DFT results

compound & symmetry & case & method & remark & result \\
\hline
zero-bias MIM junction of FE HfO$_{2}$(111) (Pca2_1) with Ru(0001) on both sides & - & 6 cation planes thick, hcp Ru strained to fit the film, abrupt single-domain model, polarization counted from cubic fluorite, polarized from bottom to top, with one O vacancy just under cation plane 6 from the bottom (by its place in the cubic fluorite), on a site that is threefold in the bulk, one per 45 Å², neutral cell & r²SCAN+rVV10 & not checked against measurements & relaxed d$_{min}$(vac–O) 2.08 angstrom; relaxed d$_{min}$(vac–Hf) 2.14 angstrom \\
amorphous gallium zinc oxide with an atomic Ga:Zn ratio of 5:1 & - & O atom (bonded to 2 Ga and 1 Zn at 1.86 to 1.87 Å), quenched structure 7, no defects & LAK on r²SCAN geometries & such values missed their lab check; a learned potential made the glass & nuclear quadrupole coupling constant C_Q of ¹⁷O 5.57 MHz \\
bare (111)-oriented aluminum surface & - & surface Al atom (bonded to 7 Al, and to C of the adsorbate; 0.2 Å above the adsorbate-free surface's top heavy atom) beside the adsorbed product of the step OMe* → H2C=O* + H* (earlier: OMe is adsorbed alone), θ = 0.91 nm⁻² & RPBE ΔSCF on r²SCAN+rVV10 geometries & its lab check passed, but had no case like this; the product may have lower forms & Al 2p3/2 core-level binding energy (CLBE, Fermi-level reference, aligned to one measured peak) 72.71 eV; aluminum 2p3/2 core-electron binding energy shift (ΔCEBE) from the same level in the substrate 0.07 eV \\
hydrogen-terminated silicon (111) surface (one H per topmost atom) after uptake of 0.9 HF per square nanometer & - & recoil ejection of H from the surface, single trajectory, H bonded to 1 surface Si atom and 0.69 Å lower than the highest atom, given 3.647 eV of kinetic energy along the outward normal, 1.15 nm² supercell, T = 0 K & r²SCAN molecular dynamics & - & F$_{restoring}$ on H at t = 2.15 fs 2.87 eV/Å; F$_{restoring}$ on H at t = 4.97 fs 2.40 eV/Å; F$_{restoring}$ on H at t = 9.24 fs 0.79 eV/Å; F$_{restoring}$ on H at t = 15.44 fs 0.31 eV/Å; F$_{restoring}$ on H at t = 23.7 fs 0.11 eV/Å; F$_{restoring}$ on H at t = 34.2 fs 0.04 eV/Å \\
baddeleyite-type hafnium oxide & - & Rh$_{\mathrm{i}}$ defect, charge +2, spin 1/2, about Ci symmetry, nucleus: Hf with 7 O at 2.02 to 2.29 Å, 4.72 Å from the atom with the most spin, mean of 2 alike & r²SCAN on HSE06 geometries & - & Voronoi spin population of the atom 0.006 electrons \\
ZrSiO4 & I41/amd & La on Zr's site, charge 0, spin 1/2, about C1 symmetry, nucleus: Zr with 8 O at 2.05 to 2.31 Å, 2.11 Å from the atom with the most spin & HSE06 & the defect's images may have set the spin's place; the isotropic part lacks core polarization & ⁹¹Zr anisotropic hyperfine coupling constant b (A∥ = a + 2b) 0.46 MHz \\
a shorted capacitor of polar (Pca21) Hf0.5Zr0.5O2 (001) between N-ended HfN(111) electrodes & - & 8 cation planes thick, ordered alloy, rock-salt HfN strained to fit the film, abrupt single-domain model, polarization counted from cubic fluorite & spin-polarized r²SCAN+rVV10 on geometries relaxed without spin & the same calculation in HSE06 missed its lab check; the electrode is strained by up to 5.3%; an electrode reconstructed; sensitive to spin & Schottky barrier for electrons Φ$_{Bn}$ (P away from the contact) 1.37 eV; electron barrier Φ$_{e}$ at the interface with positive bound polarization charge 0.69 eV; φ$_{Bp}$ at the interface where P points from the electrode into the film 3.20 eV; hole barrier height for polarization directed toward the interface 3.88 eV \\
θ-TaN(0001), with a full layer of NH in the places of the next N & - & reaction N-Ta(NtBu)(NEt2)2* + H → N-Ta(NtBu)(NEt2)(NEtCHMe)* + H2 (hydrogen abstraction by a radical; following N-H* + Ta(NtBu)(NEt2)3 → N-Ta(NtBu)(NEt2)2* + HNEt2; the grafted Ta is bonded to one N of the surface), surface cell area 0.89 nm² & r²SCAN+rVV10 & not checked against measurements; its electronic state is in doubt & desorption energy of the gas-phase product 0.05 eV \\
reaction of MoOF$_{4}$ with H$_{2}$O$_{2}$ to form MoO(OOH)F$_{3}$ and HF in the gas phase & - & - & PW6B95-D3(BJ)//ωB97X-D3(BJ) & the same calculation in ωB97M-V missed its lab check on activation energies & activation enthalpy at 298 K relative to the separated reactants on the singlet surface 34.3 kJ/mol \\
hydrogen interstitial defect in a-In-Si-O, In/Si = 5/1 & - & average over samples & HSE06 + transition-state theory with r²SCAN prefactors & a learned potential made the glass; the activation energy is too high, to judge by measurements on In-Ga-Zn oxides & diffusion activation energy of the defect (charge state +1, 100–400 °C) 1.31 eV \\
cation-codoped polar orthorhombic ZrO$_{2}$ containing La (12.5% of cation sites) and W (6.25% of cation sites) & - & zero stress, one Zr$_{26}$La$_{4}$W$_{2}$O$_{64}$ SQS supercell, best unconstrained minimum-energy path found for switching 32 f.u. & r²SCAN+rVV10 & not checked against measurements; the path passes a structure below both polar states; its saddle is one of uniform reversal & ferroelectric switching energy barrier 4.0 meV per formula unit \\
bare TiSi$_{2}$ (001) substrate (C54 phase) & - & C atom (bonded to 2 C and 2 Co) of intact adsorbed dicobalt hexacarbonyl tert-butylacetylene, θ = 0.64 nm⁻² & PBEsol ΔSCF on r²SCAN+rVV10 geometries & its lab check passed, but had no case like this; the thin slab distorts; the surface is metastable, as it has a lower form; partly dissociated, with a bond stretched by over 18% & C 1s core-level binding energy (CLBE, Fermi-level reference, aligned to one measured peak) 283.88 eV \\
amorphous Al$_{2}$O$_{3}$ film on amorphous InGaZnO$_{4}$ & - & O atom (bonded to 2 Zn at 1.97 to 2.05 Å and 2 In at 2.15 to 2.30 Å; 2.7 Å from the defect's centre; 6.9 Å into the amorphous InGaZnO4 from the interface) at an O vacancy with added F (charge +1; 6.0 Å into the amorphous InGaZnO4 from the interface) in a stack & HSE06 & one small model of the interface; includes a wider rearrangement of the stack & q_O (IAO, ground state) -1.09 e \\
amorphous indium gallium zinc oxide with an atomic ratio of In:Ga:Zn = 2:3:1 & - & O atom (bonded to 3 Ga at 1.86 to 1.89 Å), quenched structure 3, no defects & LAK on r²SCAN geometries & such values missed their lab check; a learned potential made the glass & nuclear quadrupole coupling constant C_Q of ¹⁷O 4.86 MHz \\
intermetallic Mo$_{3}$Al & Pm$\bar{3}$n, #223 & Ag diffusion by exchange with a vacancy, Mo-site substitutional–vacancy pair, vacancy also on the Mo site & optB86b-vdW on r²SCAN geometries & the same calculation in r2SCAN missed its lab check; an upper bound & Q at fixed vacancy concentration 2.22 eV \\
gaseous Hf(OMe)4(PMe3) & - & name: tetramethoxo(trimethylphosphine)hafnium & r²SCAN-D4//ωB97X-D3(BJ) & not checked against measurements & vertical IE 7.76 eV; adiabatic ionisation potential (AIP) 7.07 eV \\